CoVMn2Mo2 (C2/m)
functional: WC
density of states within about 0.4 eV of the Fermi level: 1.231 states/eV per atom
energy of mixing from Mo2Mn3Co and Mo2V3Co in the R-3m structure: -36.76 meV/atom

Rh12Ir3Fe (P4/mmm)
functional: vdW-DF
density of states within about 0.4 eV of the Fermi level: 1.253 states/eV per atom
spin polarisation near the Fermi level: 3.11 %
largest spin moment on one atom: 2.987 μB

AgPt4La (F-43m)
functional: LDA (VWN)
density of states within about 0.4 eV of the Fermi level: 0.594 states/eV per atom

InSrBa2O (P4/mmm), neutral vacancy on the indium sublattice, 40 atoms/cell
functional: r²SCAN+SOC
density of states within about 0.4 eV of the Fermi level: 0.545 states/eV per atom